Calculated properties

Bi5AgBa8 (I-4) by r2SCAN+rVV10 => energy of formation -1.08 eV/atom
FeV3 (Fm-3m) by r²SCAN => energy of formation -0.06 eV/atom
Cu3Mg2Y2 (C2/m) by r²SCAN => energy of formation -0.12 eV/atom
GdMnON (P4/nmm) by r²SCAN => energy of formation -1.96 eV/atom
SnNi4Y (Cmmm) by r²SCAN => energy of formation -0.36 eV/atom
RaGd2Si3O10 (P21/m) by r²SCAN => energy of formation -3.38 eV/atom
Sn3As2P (I4/mmm) by r²SCAN => energy of formation -0.03 eV/atom
Zr23S32 (P1) by r²SCAN => energy of formation -1.81 eV/atom
Al5CuNi4 (P4/mmm) by r²SCAN => energy of formation -0.59 eV/atom
Au5Pd2Ca (Pbam) by r²SCAN => energy of formation -0.36 eV/atom
Ti2CSe (P63/mmc) by r²SCAN => energy of formation -1.22 eV/atom
AgZrO5P (C2/c) by r²SCAN => energy of formation -2.52 eV/atom
PaMn4HgS8 (R3m) by r²SCAN => energy of formation -1.09 eV/atom
beta-PbLi (Pm-3m) by r²SCAN => energy of formation -0.32 eV/atom; vs experiment: formation enthalpy -61.2 kJ/mol (β-brass type, 298 K)
TiAgEuO4 (Pbcm) by r²SCAN => energy of formation -2.57 eV/atom
BaMg3Si2 (C2/m) by r²SCAN => energy of formation -0.30 eV/atom